At the GLLB-SC level, SnSi2 (space group I-4m2) (+2% biaxial strain in the (001) plane, other dimensions held) shows a theoretical band-gap energy of 0.61 eV.
According to revM11, Mg4VSbAs6 (space group #8) (remark: doubtful) has a theoretical band-gap energy of 5.23 eV.